Compound, Symmetry, Functional, Remark, Result, experimental value
CsRb2SiF7, P4/mbm, r²SCAN, -, high-frequency dielectric constant 2.07; vibrational part of the static dielectric constant 4.43; n 1.44; optical anisotropy Δn 0.011; R (below E_g) 0.032; α_el 11.9 Å³ per formula unit, -
LaYO2Se, P2_1/m, HSE, -, high-frequency dielectric constant 4.75; n 2.18; optical anisotropy Δn 0.106; R (below E_g) 0.138; α_el 13.5 Å³ per formula unit, -
Ag2MnSnS4, I-4, HSE, -, high-frequency dielectric constant 5.82; n 2.41; optical anisotropy Δn 0.016; R (below E_g) 0.171; α_el 27.8 Å³ per formula unit, -
Sr6YGa(BO3)6, R-3, HSE, -, high-frequency dielectric constant 2.96; n 1.72; optical anisotropy Δn 0.020; R (below E_g) 0.070; α_el 36.9 Å³ per formula unit, -
SrPtRhO6, P312, HSE, -, high-frequency dielectric constant 16.4; n 4.05; optical anisotropy Δn 2.212; R (below E_g) 0.364; α_el 25.1 Å³ per formula unit, -
BaLa2Cr2TiO9, Cmmm, r2SCAN+U and HSE06, -, high-frequency dielectric constant 5.20; vibrational part of the static dielectric constant 60.9; n 2.28; optical anisotropy Δn 0.026; R (below E_g) 0.152; α_el 25.1 Å³ per formula unit, -
boron sulfide, P2_1/c, HSE, -, high-frequency dielectric constant 4.28; n 2.07; optical anisotropy Δn 0.619; R (below E_g) 0.121; α_el 12.3 Å³ per formula unit, -
CaSc2S4, Cmcm, HSE, -, high-frequency dielectric constant 6.26; n 2.50; optical anisotropy Δn 0.045; R (below E_g) 0.184; α_el 22.1 Å³ per formula unit, -
Ge7F16, Cc, HSE, -, high-frequency dielectric constant 2.76; n 1.66; optical anisotropy Δn 0.049; R (below E_g) 0.062; α_el 29.1 Å³ per formula unit, -
Ba2ZnO3, C2/c, HSE, -, high-frequency dielectric constant 3.66; n 1.91; optical anisotropy Δn 0.022; R (below E_g) 0.098; α_el 12.4 Å³ per formula unit, -
y-yttrium disilicate, -, r²SCAN, -, high-frequency dielectric constant 3.10; vibrational part of the static dielectric constant 6.21; n 1.76; optical anisotropy Δn 0.014; R (below E_g) 0.076; α_el 13.9 Å³ per formula unit, "Y2Si2O7 (phase not stated): refractive index 1.744 (at 589 nm, greatest principal value)"
BaFe(CO3)2, P-1, r2SCAN+U and HSE06, has imaginary modes, high-frequency dielectric constant 2.87; n 1.69; optical anisotropy Δn 0.195; R (below E_g) 0.066; α_el 11.6 Å³ per formula unit; highest infrared-active longitudinal optical mode frequency 1577 cm^-1, -
aluminum niobate, C2/m, r²SCAN, -, high-frequency dielectric constant 3.94; vibrational part of the static dielectric constant 8.72; n 1.98; optical anisotropy Δn 0.045; R (below E_g) 0.109; α_el 8.35 Å³ per formula unit, -
YCoB5O10, P2_1/c, HSE, -, high-frequency dielectric constant 3.13; n 1.77; optical anisotropy Δn 0.043; R (below E_g) 0.077; α_el 15.0 Å³ per formula unit, -
beta-Ni2As2O7, C2/m, r2SCAN+U and HSE06, has imaginary modes, high-frequency dielectric constant 3.50; n 1.87; optical anisotropy Δn 0.028; R (below E_g) 0.092; α_el 13.9 Å³ per formula unit; highest infrared-active longitudinal optical mode frequency 1101 cm^-1, -
perovskite Mn2FeSbO6, -, r2SCAN+U and HSE06, -, high-frequency dielectric constant 4.76; n 2.18; optical anisotropy Δn 0.044; R (below E_g) 0.138; α_el 14.4 Å³ per formula unit; highest infrared-active longitudinal optical mode frequency 734 cm^-1, -